DFT results

* initially clean Si(100)-p(2×2) with buckled dimers after adsorption of 10.2 I atoms per nm², removal of one surface atom as SiI4(g), cell area 1.18 nm²: r2SCAN+rVV10 (remark: not checked against measurements; a rebuilt layer, which a real surface needn't reach; an upper bound) energy required for removal at the least strongly held site found, any ligands being taken from the surface 1.37 eV
* initially bare tetragonal SrTiO3(001), TiO2-ended, after replacing 7.4 O per nm² by 2 Cl each, removal of one surface atom as TiCl4(g), 1.21 nm² cell: HSE06//r2SCAN+rVV10 (remark: not checked against measurements; a rebuilt layer, which a real surface needn't reach; an upper bound) energy required for removal at the least strongly held site found, any ligands being taken from the surface 0.98 eV
* initially bare 4H-SiC(11-20), after adsorbing 11.2 Cl per nm², removal of one surface atom as SiCl3(g), 1.07 nm² cell: RPBE//r2SCAN+rVV10 (remark: not checked against measurements; a rebuilt layer, which a real surface needn't reach; an upper bound) energy required for removal at the least strongly held site found, any ligands being taken from the surface 1.64 eV
* Ge(111):H, one H on each top Ge atom, after substituting F for 4.8 H per nm², removal of one surface atom as GeF2(g), cell area 1.25 nm²: HSE06//r2SCAN+rVV10 (remark: not checked against measurements; an upper bound) energy required for removal at the least strongly held site found, any ligands being taken from the surface 3.26 eV